DFT results

1. Li2NbSbO6 (R-3): PET-OMat-S (machine-learned potential) volume 10.9 Å^3/atom
2. ZrSnSSe3 (P3m1), +2% biaxial strain in the (0001) plane, other dimensions held: CHGNet 0.3.0+D3(BJ) (machine-learned potential) E_strained − E_unstrained 4.923 meV/atom, direction-averaged in-plane stress σ_ip (positive for tension) 1.596 GPa
3. Co3NiSi8 (Cmmm), -1% biaxial strain in the (010) plane: PBE DOS near E_F (about ±0.4 eV) 0.266 states/eV per atom, E_strained − E_unstrained 1.555 meV/atom, direction-averaged in-plane stress σ_ip (positive for tension) -2.035 GPa
4. Tl2LiFeF6 (P-3m1): PBE (remark: without LO-TO splitting) highest Γ-point phonon frequency 542 cm^-1
5. zinc-blende gallium nitride: PBEsol low-frequency dielectric constant 10.5 [expt.: static permittivity = 9.3 (zincblende)]
6. MgCd2TeO6 (Fm-3m): PBE (remark: doubtful: the gap is so narrow that the bands may be crossed or inverted) calculated minimum direct energy gap 0.115 eV
7. FeCoB2 (P2_1/m), -0.8% biaxial strain in the (001) plane: PBE cell length a 3.928 Å, unit-cell parameter b 2.985 Å, lattice parameter c 5.321 Å, mass density 7.261 g/cm3, mean nearest-neighbor separation 1.951 Å, min. B–1NN distance 1.798 Å
8. GaAlS3 (Cc), -1.5% biaxial strain in the (001) plane: PBE hole effective mass m_h* harmonically averaged over directions 1.398 mₑ
9. SnMoSe4 (P-6m2), at 6 GPa: r2SCAN density of states at the Fermi energy 0.280 states/eV per atom
10. HfTaSe2Te2, free-standing 2D crystal: r2SCAN DOS near E_F (about ±0.2 eV) 0.437 states/eV per atom
11. InAl2P3 (P3m1): PBEsol incompressibility 80 GPa
12. HfTiMoN3 (P3m1), -4.5% biaxial strain in the (11-20) plane, other dimensions held: PBEsol DOS near E_F (about ±0.2 eV) 0.429 states/eV per atom, direction-averaged in-plane stress σ_ip (positive for tension) -40.24 GPa
13. Ge11Si (Cm), -1% biaxial strain in the (010) plane: PBEsol volume 22.4 Å^3/atom
14. Co2Cu3Al5 (P4/mmm): SevenNet-l3i5 (machine-learned potential) volume 12.8 Å^3/atom
15. Pb2FeH6 (Fm-3m): MACE-MPA-0 (machine-learned potential) (remark: without LO-TO splitting) highest Γ-point phonon frequency 1642 cm^-1
16. ScZrGa2 (Pmmm), +2% biaxial strain in the (001) plane, other dimensions held: MACE-MPA-0 (machine-learned potential) E_strained − E_unstrained 10.24 meV/atom, direction-averaged in-plane stress σ_ip (positive for tension) 4.124 GPa
17. Zr7Ni6B8 (P6/m): PBE enthalpy of formation -0.66 eV/atom
18. TaSbSe5 (Pm), at 1 GPa: PBE0 calculated electronic band gap 0.00 eV
19. ordered Ta0.5Nb0.5Co3 (P-6m2): PBEsol volume 11.5 Å^3/atom
20. Hf2Mo2C3 (R3m): PBE cell length a 3.218 Å, lattice parameter c 29.92 Å, mass density 10.86 g/cm3, mean nearest-neighbor separation 2.176 Å, min. C–1NN distance 2.044 Å, largest C–ligand distance in the first coordination shell 2.337 Å
21. NbWMoC3 (P-6m2), P-6m2 order with 0% unlike pairs: PBE (remark: doubtful) relative energy vs. P3m1 ordering 10.38 meV/atom
22. Ti3N2O3 (Cmc2_1), +2.4% biaxial strain in the (001) plane, other dimensions held: SCAN (remark: doubtful) CBM effective mass 1.88 mₑ
23. Sc3GaAl2N6 (Amm2), -1.2% biaxial strain in the (100) plane: r2SCAN largest Sc–ligand distance in the first coordination shell 2.238 Å, ε_zz (z normal to the (100) plane) 0.929 %
24. FeO4 (C2/c), on the lattice of RuO4: rev-vdW-DF2 calculated minimum direct energy gap 0.911 eV